DFT results

ZrHfC2 (space group P4/mmm, No. 123); PET-MAD-S 1.6 (machine-learned potential); bulk modulus B0 208 GPa
Co7Ti4Ge6 (space group Im-3m, No. 229), pressurized to 2 GPa; GGA-PBE; calculated band gap Eg 0.00 eV
TiSSe, two-dimensional structure; GGA-PBEsol (remark: doubtful); conduction band minimum below the vacuum level 5.81 eV
YAlO3 (space group R-3c), +0.5% uniaxial strain along [0001]; GGA-PBEsol; ⟨ε⊥⟩ -0.086 %